First-principles data

Crystal, Symmetry, Case, Method, Remark, Result, experiment
Sb₂SiZn, No. 160, -, GGA-PBEsol, without LO-TO splitting, highest-frequency Γ mode without LO–TO splitting 359 cm-1, -
Fe2Co3Ni3, Pmmm, -, EAM (force field), -, K0 161 GPa, -
HgZn4S5, R3m, "(11-20) surface, 7.7 Å film", GGA-PBEsol, -, surface energy γ 0.40 J m-2, -
YTaS6, Pm, -, r2SCAN+D3(BJ), -, average nearest-neighbor distance for sulfur atoms 2.226 Å, -
TiNbAl6, C2/m, "In substituting for Al (next to 8 Al, 1 Nb and 3 Ti), 1 in 18", GGA-PBEsol, -, ΔE_sub 0.69 eV, -
C₃Ta₂V (001) surface, No. 71, 18.6 Å film, GGA-PBE, -, surface energy γ 3.45 J m-2, -
CaCd₃Si, No. 129, -, GGA-PBEsol, -, volume per atom 22.4 Å³ per atom, -
ZnAl2O4, I41/amd, "Ga substituting for Zn, 1 in 4", GGA-PBEsol, doubtful, M_tot per cell 0.208 μB; maximum atom-resolved spin moment 0.062 μB, -
Al₃GaLa₄O₁₂, No. 148, -, MACE-MPA-0 (machine-learned potential), -, volume per atom 11.4 Å³ per atom, -
Al₅As₁₀Ga₂In₃, No. 6, -, GGA-PBEsol, -, harmonic mean of the directional hole effective masses 0.130 m_e; enthalpy of mixing ΔH_mix from the Cm end members In₄GaAs₅ and Al₄GaAs₅ 6.460 meV per atom, -
ordered NiGe₀.₅Si₀.₅, -, "film, in (100) orientation,, about 9 Å thick, with Pt for the outermost Ge", LDA, -, nearest-neighbor distance averaged over all atoms 2.284 Å; distance between the outermost atomic planes 7.631 Å; separation between a replacement atom and the closest atom in the rest of the thin film 2.408 Å, -
CdSSeZn, No. 160, -, GGA-PBE, -, volume per atom 24.8 Å³ per atom, -
C49 hafnium disilicide, -, "neutral Hf-on-Si antisite (next to 6 Hf and 2 Si), 30-atom cell, Si-rich", WC, doubtful: it includes the strain energy of another functional's geometry, defect formation energy 3.21 eV, -
hcp zinc metal (0001) surface, -, 7.0 Å film, revPBE, doubtful: it includes the strain energy of another functional's geometry, surface energy γ 0.09 J m-2, "surface energy 0.4 J/m² (single crystal, (0001) face, 298 K, approximate value, cleavage)"
AuGaLi₄Mg₂, No. 160, -, SevenNet-l3i5 (machine-learned potential), -, elastic modulus C44 10.49 GPa, -
ordered Ga₀.₈Al₀.₂As (010) surface, No. 8, 6.1 Å film, AM05, doubtful: it includes the strain energy of another functional's geometry, surface energy γ 0.70 J m-2, -
NaPtInPb, F-43m, -, PET-OMAD-S (machine-learned potential), -, volume per atom 20.5 Å³ per atom, -
ordered W₀.₈₇₅Mo₀.₁₂₅, No. 115, -, LAK, -, "near-Fermi-level density of states (DOS, window half-width ≈ 0.4 eV) 0.345 states/eV per atom", -
Pb4SnSeTe4, R3m, "(11-20) surface, 9.1 Å film", SCAN, doubtful: it includes the strain energy of another functional's geometry, surface energy γ 0.24 J m-2, -
Fe₂Ni₃ (100) surface, No. 12, 3.6 Å film, GGA-PBEsol, -, net spin moment 1.60 μ_B/atom, -
Ti2ReB2, P4/mbm, "Pb substituting for Re, 1 in 6", GGA-PBEsol, doubtful, ΔE_sub 3.08 eV, -
CHfN₂Ti₂, No. 44, "neutral Hf monovacancy, 30-atom cell", LAK, -, "near-Fermi-level density of states (DOS, window half-width ≈ 0.4 eV) 0.273 states/eV per atom", -
ordered Hf₀.₂₅Ti₀.₇₅N, No. 65, under +1% of biaxial strain in the (001) plane ({110} on the underlying cubic axes), PBE+SOC, -, "near-Fermi-level density of states (DOS, window half-width ≈ 0.4 eV) 0.418 states/eV per atom", -
CGe₂Si, No. 156, "neutral Ge-on-Si antisite (next to 4 C), 32-atom cell, from the pure elements", r²SCAN, -, defect formation energy 0.52 eV, -